DFT results

With rev-vdW-DF2//r2SCAN+rVV10, we obtain for AlCl3 on a Si(100)-(2×1) slab whose dimer atoms each carry one F (coverage 0.85 per nm², intact) (remark: not checked against measurements; at best metastable, as a reacted form is lower in r2SCAN+rVV10) an adsorption energy (against half a free Al2Cl6 molecule) of -0.23 eV. Calculations on an O atom (neighbours Ga at 1.83 Å (which has 4 O), In at 2.13 Å (5 O), In at 2.16 Å (5 O)) in amorphous phase of In-Ga-Zn-O with 2:1:1 cation stoichiometry (defect-free, quenched sample 7) with r2SCAN ΔSCF (remark: not checked against measurements; a learned potential made the glass) yield a core-level O 1s binding-energy shift (relative to its element's mean in the defect-free film) of -0.11 eV. Calculations on a surface F atom (bonded to Hf; 0.5 Å below the adsorbate-free surface's top heavy atom) beside intact adsorbed Mo(CO)6 on fluorinated m-HfO2(-111) at a coverage of 18.3 F atoms nm⁻² (coverage 0.76 per nm²) with PBEsol ΔSCF on r2SCAN+rVV10 geometries (remark: its lab check passed, but had no case like this; the surface is metastable, as it has a lower form; a bond of the surface opens) yield a core-level F 1s binding energy (from the vacuum level of the adsorbate-free surface, calibrated to one measured line) of 691.00 eV. With rev-vdW-DF2, we obtain for cyclo[C(CH2)CHCHCHCH] adsorbed on Ru(0001) a shortest bond from adsorbate C to surface Ru of 2.16 Å and a longest C-C bond length within the adsorbate of 1.48 Å. Calculations on an N atom (in C7H13N2Zr; bonded to 2 C and Zr) of the adsorbed product of the step O-Zr(C5H5)(NMe2)2* + NH3 → O-Zr(C5H5)(NH2)(NMe2)* + HNMe2 (earlier: ZrCp(NMe2)3 binds at O-H and loses NMe2 as HNMe2) on OH-terminated α-cristobalite SiO2(101) bearing 4.9 single Si–OH groups per square nanometer (coverage 0.61 per nm²) with r2SCAN on r2SCAN+rVV10 geometries (remark: the product may have lower forms) yield a Bader charge of N (ground state) of -1.30 e, a Bader charge of N (with the core hole, counting its charge) of -1.21 e and an adsorbate's gain of Bader electrons with the core hole (which overstates the charge transfer) of 0.12. With r2SCAN+rVV10, we obtain for the reaction Si2H6(g) → SiH3* + SiH3* (dissociative adsorption) at the two atoms of one dimer (bare Si and bare Si) on H-covered silicon (001) surface with 2×1 periodicity, apart from the reaction site, containing one subsurface Sn atom just under the reaction site (2.36 nm² cell) a Si-Si distance at the transition state (a bond that the reaction forms, shorter of two) of 2.54 Å, a Si-Si distance at the transition state (a bond that the reaction forms, longer of two) of 2.87 Å, a Si-Si distance at the transition state (a bond that the reaction breaks) of 2.43 Å and a lower bound on the transition state's imaginary frequency of 216 cm-1. Calculations on *SiI2OH → *SiI2 + *OH on the Si-terminated (112) facet of tetragonal-phase WSi2 with r2SCAN+rVV10//rev-vdW-DF2 (remark: the same calculation in rev-vdW-DF2 missed its lab check; no saddle, as the path falls straight to the products) yield an energy of the proposed path's top above the adsorbed reactant of 0.08 eV. With rev-vdW-DF2, we obtain for solid Nb(dmamp)2(NtBu)Cl (molecular crystal, space group P21/c, 4 formula units per primitive cell, hypothetical packing copied from the Ta analogue) a density of 1.345 g/cm³ and a lattice constant along the unique axis of 13.093 Å. With r²SCAN, we obtain for an O atom (bonded to 2 Ga and 1 Zn; 2.69 Å from the defect) at interstitial H (charge -1; as H on metal; nearest metals In at 1.8 Å, Ga at 2.0 Å, Ga at 2.6 Å, Zn at 2.8 Å and In at 3.4 Å) in amorphous In-Ga-Zn oxide (In:Ga:Zn = 5:1:3) (remark: such values missed their lab check; a learned potential made the glass; usually not the lowest form at this charge) a quadrupole coupling C_Q of ¹⁷O of 4.66 MHz and a field-gradient asymmetry η of 0.37. Calculations on the first transition state in the aqueous cleavage of the Si-F bond of Si(SiH3)3-F (a cluster model of silicon after a halogen's etch) by water (3 further explicit waters, in pure water, associative path; at this point: Si-O forms and 2 H transfers) with ωB97M-V/SMD//B3LYP-D4 yield a Si-F Wiberg bond order (bond to the leaving group) of 0.36, an intrinsic atomic orbital charge on the central Si of 0.59 e, an intrinsic atomic orbital charge on the leaving F of -0.69 e and a Si-O Wiberg bond order (forming bond) of 0.45. With r2SCAN+rVV10, we obtain for substitutional Cl on the Bi site in freestanding BiOCl monolayer (remark: such values missed their lab check) a transition level above valence band (+2/0) of 0.19 eV, a transition level below conduction band (+2/0) of 3.00 eV and a transition level relative to the vacuum level (+2/0) of -7.52 eV. Calculations on a Si atom (in SiH2; bonded to 2 H, and to 2 O of the surface) of the adsorbed product of the step O-H* + O-SiH3* → (O)2SiH2* + H2 (earlier: SiH3(NiPr2) binds at O-H and loses NiPr2 as HNiPr2) on am-InGaZnO4 with a surface OH concentration of 6.9 per nm² (coverage 0.86 per nm²) with r2SCAN+rVV10 (remark: one small patch, and a learned potential made the glass; the surface is metastable, as it has a lower form; the product may have lower forms) yield a shortest bond length Si-H of 1.48 Å, a longest bond length Si-H of 1.50 Å, a bond length Si-O (to the surface) of 1.63 Å and a height above the adsorbate-free surface's top heavy atom of 0.3 Å. Calculations on Al-substituted Si3Ge (P-4m2, 3.12% of Ge atoms replaced, dopant density 3.8×10²⁰ cm⁻³) (ordered alloy, periodic array of neutral dopants, at the undoped r2SCAN lattice, no spin-orbit coupling) with HSE06 on r2SCAN geometries (remark: this method missed its lab check) yield an optical effective mass (undoped host with as many holes in rigid bands) of 0.331 m_e and a unscreened plasma energy (undoped host with as many holes in rigid bands) of 1.25 eV. Calculations on adsorbed NH2 on Mo(110) (cyclopentadienyl precoverage 1.7 nm⁻²) (1.75 nm² cell) with optB88-vdW//rev-vdW-DF2 (remark: the same calculation in rev-vdW-DF2 missed its lab check on clean surfaces; the clean surface's cell may differ in width) yield a change in adsorption energy from the clean surface (positive if weaker) of 0.09 eV. Calculations on an In atom (bonded to 6 O at 2.11 to 2.29 Å) in amorphous In-Zn oxide (In:Zn = 5:1) (defect-free, quenched sample 2) with LAK on r2SCAN geometries (remark: such values missed their lab check, which had only other elements; a learned potential made the glass) yield a quadrupole coupling C_Q of ¹¹⁵In of -142 MHz. Calculations on aqueous-phase Si–F bond scission in Si(OH)3-F by water (aided by HF) (3 further explicit waters, etchant at 1 mol/L, associative path) with ωB97M-V/C-PCM//B3LYP-D4 (remark: this method missed its lab check; the change with temperature is unreliable) yield a log10 of the Eyring rate per bond in s⁻¹ (80 °C, 1 mol/L of etchant) of -1.5.